heavily doped SiGe (F-43m) with 1.56% substitution of Si by P ([P] = 3.7×10²⁰ cm⁻³) (ordered alloy, periodically repeated neutral dopants, lattice constants fixed at the undoped r2SCAN values) was studied in r2SCAN meta-GGA (remark: not checked against measurements), where its change from spin-orbit coupling in the Fermi level's depth in the band (undoped host with as many electrons in rigid bands) equals 0.000 eV.
Within r2SCAN meta-GGA, Si (Fd-3m) doped with 0.781 at.% substitutional Te (3.9×10²⁰ cm⁻³) (periodic dopants in charge state q = 0, undoped lattice parameters from r2SCAN) (remark: not checked against measurements) is found to have a change from spin-orbit coupling in the Fermi level's depth in the band (undoped host with as many electrons in rigid bands) of 0.000 eV.